First-principles data

At the HSE06 level, interstitial Ir in wurtzite GaN [P63mc] (net spin 1 μB at charge 0 and 0 μB at charge -1) (remark: such energies were too low in their lab check) shows a vertical absorption energy for exciting an electron from the defect at charge -1 to the conduction band of 1.21 eV, a photon energy of vertical emission on hole capture at charge -1, if radiative of 2.00 eV and a vertical optical ionization energy, hole to the valence band, initial charge state 0 of 3.17 eV.
At the HISS level, a Cr_Ga center in beta-Ga2O3 [C2/m] (Ga sublattice position coordinated by 4 O atoms, mean separation 1.84 Å, total spin magnetization 0 μB (charge state +3), 1 μB (charge state +2)) (remark: the host also self-traps holes; such values missed their lab check) shows a vertical optical ionization energy, hole to the valence band, initial charge state +3 of 1.79 eV.
At the r²SCAN level, a Co_Hf center in monoclinic HfO2 (total spin moment of 2 μB in the +1 charge state and 3 μB in the 0 charge state, with a metastable structure in the 0 charge state) (remark: the same atoms are lower as another defect; the spin is unsure; a lower electronic state was found; the host also self-traps holes; such energies were too low in their lab check) shows a vertical optical ionization energy, hole to the valence band, initial charge state +1 of 1.51 eV.
According to DD-r2SCAN, a C_i center in alpha-Al2O3 (total spin moment of 0 μB in the +4 charge state and 1 μB in the +3 charge state, with a metastable structure in the +3 charge state) (remark: the same atoms are lower as another defect; an unsure charge correction; such values missed their lab check) has a vertical absorption energy for exciting an electron from the defect at charge +3 to the conduction band of 5.30 eV and a photon energy of vertical emission on hole capture at charge +3, if radiative of 4.85 eV.